First-principles data

yttrium- and germanium-doped Pca2_1 HfO2 with the two dopants on 12.5% and 6.25% of the cation sites respectively and 3.12% of the O sites vacant for charge compensation, stress-free, one quasi-random Hf26Y4Ge2O62 cell, single domain, axis 1 the long one and 3 along the polarization as counted from fluorite by HSE (remark: not checked against measurements) → elastic constant C44 64 GPa, elastic constant C55 63 GPa, elastic constant C66 95 GPa
AlN:Ga,La (8.33 and 8.33 cat%, respectively), layered hexagonal structure with the layers fixed flat, stress-free, one quasi-random Al40Ga4La4N48 cell by HSE06 on r2SCAN+rVV10 geometries (remark: this method missed its lab check) → calculated band gap (counting any defect levels) 3.5 eV
amorphous multicomponent oxide with In, Ga and Zn cations in a mole ratio of 4:1:1, O atom (bonded to 3 In; 2.63 Å from the defect) at an O vacancy holding one H (charge -1; as H on metal; the missing O was bonded to 1 In and 2 Ga; nearest metals Ga at 1.6 Å, In at 1.7 Å, Ga at 2.1 Å, In at 3.5 Å and In at 3.6 Å) by HSE06 on r2SCAN geometries (remark: such values missed their lab check; a learned potential made the glass; it may ionize in a larger cell; metals trap two of the electrons, and in HSE06 such forms are almost never as stable as charge +1) → quadrupole coupling C_Q of ¹⁷O 5.02 MHz
layered hexagonal (held flat) AlN with B on 8.33% of the cation sites and La on 8.33% of the cation sites, stress-free, one quasi-random Al40B4La4N48 cell by r2SCAN+rVV10 (remark: not checked against measurements) → lattice constant a 3.358 Å, lattice constant c 4.312 Å
alpha-Al2O3 [R-3c, rhombohedral], complex of a Mg atom occupying an Al lattice site and a Cl atom occupying an O lattice site, charge +1, spin 1/2, about C1 symmetry, nucleus: Mg with 4 O at 1.86 to 2.22 Å and 1 Cl at 2.32 Å, part of the defect, 2.62 Å from the atom with the most spin by r2SCAN on HSE06 geometries (remark: this charge is never the stable one; the isotropic part lacks core polarization) → isotropic ²⁵Mg hyperfine coupling a 0.95 MHz, axial ²⁵Mg hyperfine coupling b (A∥ = a + 2b) -0.16 MHz
clean RuAl(110), C atom (bonded to H and 2 C, and to Al and Ru of the surface; one of 2 alike) of intact adsorbed (benzene)(1,3-cyclohexadiene)ruthenium, coverage 1.00 per nm² by PBEsol ΔSCF on r2SCAN+rVV10 geometries (remark: its lab check passed, but had no case like this; partly dissociated, with a bond stretched by over 18%; at best metastable, as a reacted form is lower) → core-level C 1s binding energy (from the Fermi level, calibrated to one measured line) 284.66 eV
bare, unpassivated NiSi(010) (space group No. 62, Pnma setting, b shortest), C atom (bonded to H and 2 C, and to Ni of the surface) of intact adsorbed RuCp2, coverage 0.89 per nm² by PBEsol ΔSCF on r2SCAN+rVV10 geometries (remark: its lab check passed, but had no case like this; the thin slab distorts; the surface is metastable, as it has a lower form; partly dissociated, with a bond stretched by over 18%) → core-level C 1s binding energy (from the Fermi level, calibrated to one measured line) 284.28 eV
the reactant complex of the gas-phase ligand exchange TiH3Br + AlH3 → TiH4 + AlH2Br, singlet by r2SCAN-D4//ωB97X-D3(BJ) (remark: not checked against measurements) → enthalpy at 298 K relative to the separated reactants -193.5 kJ/mol
perovskite KTaO3, (111) film at 0% biaxial strain, space group Pm-3m by GGA-PBEsol (remark: not checked against measurements) → lowest zone-center optical phonon (20-atom cell, no LO-TO splitting) 56 cm-1, highest zone-center optical phonon (20-atom cell, no LO-TO splitting) 921 cm-1
AlN:Sr,Ti (8.33 and 8.33 cat%, respectively), layered hexagonal structure with the layers fixed flat, stress-free, one quasi-random Al40Sr4Ti4N48 cell by r²SCAN (remark: not checked against measurements) → lattice constant a 3.384 Å, lattice constant c 4.310 Å
4H-SiC, complex of a Si-on-C antisite defect and a Mg atom occupying a Si lattice site, on the quasi-cubic site of C and the quasi-cubic site of Si, net spin 1 μB at charge +3 and 2 μB at charge +2 by r2SCAN + one-dimensional multiphonon theory with HSE06 coupling (remark: it has rearranged away from the named sites; one charge is never the lowest (negative U); one vibration describes it poorly; other routes probably dominate; such values missed their lab check badly, and real capture can be far faster) → direct multiphonon capture cross-section at 300 K (electron capture at charge +3) 3.3e-21 cm²
an extra Rh atom in amorphous Nb2O5, charge +1, Fermi level at mid-gap, mean over cells' lowest sites by r²SCAN (remark: not checked against measurements; a learned potential made the glass; the glass settled further in some cells) → solution energy (against bulk Rh) 0.56 eV, solution energy (against a free Rh atom) -4.85 eV
inward H diffusion at Ti(0001), 1.9 H atoms/nm², from its most stable site on the surface to that up to 2.15 Å deep by rev-vdW-DF2 (remark: this method missed its lab check; magnetic, but relaxed without spin) → overall barrier (without zero-point energy) 0.98 eV, zero-point correction to the barrier -0.02 eV, rate prefactor (300 °C) 1e+13 s⁻¹
amorphous Si2N2O with surface concentrations [NH2] = 1.7 nm⁻², [OH] = 3.4 nm⁻² and [NH] = 3.4 nm⁻², etch step (*N)(*O)2Si(NH2) + HF(g) → (*O)2SiF(NH2) + *NH (HF breaking the Si-N back bond), at the Si that starts bonded to O at 1.63, O at 1.64, N at 1.71 and N at 1.72 Å, whose 1.72 Å bond breaks, 1.18 nm² cell by r2SCAN+rVV10 (remark: its edge-sharing tetrahedra may be unusually reactive; one patch of a glass that a learned potential made; one site of one small amorphous model; the surface is metastable, as it has a lower form) → zero-point correction to the reaction energy (from the separated reactants to the product) 0.15 eV
Al3GaP4 [P-43m, cubic], Ca atom occupying an Al lattice site, an ordered alloy by HSE (remark: not converged with the cell's size; not checked against measurements) → emission width at 300 K (electron capture at charge 0) 0.31 eV
GaN, complex of a Be atom occupying a Ga lattice site and an Al atom occupying a Ga lattice site, charge 0, spin 1/2, about Cs symmetry, nucleus: Ga with 4 N at 1.94 to 1.95 Å, 4.36 Å from the atom with the most spin, mean of 2 alike by HSE (remark: the isotropic part lacks core polarization) → isotropic ⁶⁹Ga hyperfine coupling a -5.56 MHz, axial ⁶⁹Ga hyperfine coupling b (A∥ = a + 2b) 0.75 MHz